Calculated properties

crystal & case & method & remark & mean bond length of NH3 bound to 1 cation (at the surface) [Å] & mean Bader charge of NH3 bound to 1 cation (at the surface) [e] & mean bond length of O bound to 2 cations (at the surface) [Å] & mean Bader charge of O bound to 2 cations (at the surface) [e] & mean bond length of O bound to 3 cations (at the surface) [Å] & mean Bader charge of O bound to 3 cations (at the surface) [e] \\
\hline
free-standing (101)-cut membrane of rutile-structured GeO$_2$ (P42/mnm) comprising 6 cationic layers & 1 adsorbed NH$_3$ per face in a 2×1 cell (46 Å²) & r²SCAN+rVV10 & not checked against measurements & 1.99 & 0.18 & 1.82 & -1.24 & 1.96 & -1.26 \\
t-ZrO$_2$ (001) slab in vacuum (P42/nmc, 6 cation layers) & Miller indices referred to a 3.6 × 3.6 × 5.2 Å cell, 2 NH$_3$ adsorbed per 26 Å² surface cell on each side & r²SCAN+rVV10 & not checked against measurements; it may have no barrier to the lower form; only metastable & 2.49 & 0.01 & 2.05 & -1.31 & 2.16 & -1.35 \\